First-principles data

| Compound | Symmetry | Theory | Remark | Total magnetic moment per atom [μB per atom] |
|---|---|---|---|---|
| rhombohedral Ba3GeO | R-3c | r2SCAN+rVV10 | - | 0.00 |
| hexagonal K2Ca3Pt9P7 | P-6 | r2SCAN+rVV10 | - | 0.00 |
| monoclinic La8ZnGa16O35 | C2/m | HSE | - | 0.00 |
| eta-phase (Nb3Ni2Si) | - | r²SCAN | - | 0.00 |
| trigonal Ni23RuO24 | P-3m1 | r2SCAN+U | - | 0.04 |
| monoclinic TlTi6O4N4 | P21/m | r²SCAN | - | 0.00 |
| monoclinic Ni5IrTe4 | Pm | r²SCAN | - | 0.00 |
| orthorhombic CaY3ZnGaSe8 | Pmn21 | r2SCAN+rVV10 | - | 0.00 |
| tetragonal Hf2CuGe2PS | P4/nmm | GGA-PBEsol | - | 0.00 |
| CsSc12In11Ta4Se36 | C2/m | r2SCAN+rVV10 | - | 0.00 |
| trigonal Co5Pt6Si | P-3m1 | r²SCAN | the magnetic order is undecided | 0.96 |
| monoclinic IrCu3 | P2/c | r²SCAN | - | 0.00 |